compound & space group & case & theory & remark & result & experiment \\
\hline
Ca8ScIn15O32 & R-3m & - & r2SCANh & - & computed band gap 3.51 eV & - \\
triclinic K2NaFeO3 & P-1, no. 2 & - & r2SCAN meta-GGA & - & largest atomic moment 3.53 μB; magnetisation 0.00 T; lead of parallel spins over the best other order -96 meV per magnetic atom & - \\
triclinic Pb15NiS48 & P1, no. 1 & - & r2SCAN+rVV10 & - & volume 25.5 Å³/atom & - \\
BaIn2Te4 & Cccm & - & HSE06 hybrid DFT & - & computed band gap 1.73 eV & - \\
Hg3(BO3)2 & R-3c & (11-20) surface, atoms: as cut & r2SCAN+rVV10 & - & semilocal ionisation energy 5.82 eV; semilocal electron affinity 2.88 eV & - \\
tr3-CaSi2 & - & - & r2SCAN meta-GGA & - & density 2.38 g/cm³; energy above competing phases -15 meV/atom; cohesive energy 4.24 eV/atom; states at Fermi level 0.22 per eV per atom & CaSi2 (hexagonal, R-3m): density 2.456 g/cm³ \\
tetragonal RhPb2 & I4/mcm, no. 140 & - & r2SCAN meta-GGA & - & shear modulus 34 GPa; Young's modulus 90 GPa & - \\
cubic MgZn3S4 & P-43m, no. 215 & - & G0W0 from r2SCAN & - & computed excess of the least direct gap over the band gap by G0W0, before the exciton 0.00 eV & - \\
olivine-type CaYGaO4 & Pnma & (121) surface, another cut & r2SCAN meta-GGA & may be polar & surface energy 1.48 J/m2 & - \\
stannite Cu2ZnGeTe4 & - & (111) face & r2SCAN+rVV10 & - & surface energy 0.55 J/m2 & - \\
monoclinic Sr2CoMoO6 & C2/m, no. 12 & - & r2SCAN+U & - & density 5.71 g/cm³; energy above competing phases -26 meV/atom & - \\
SrCu4Au8 & I4/mmm & - & r2SCAN meta-GGA & - & formation energy -0.24 eV/atom & - \\